r2SCAN run on VWPt2 in Cmmm finished: DOS at the Fermi level = 0.56 per eV per atom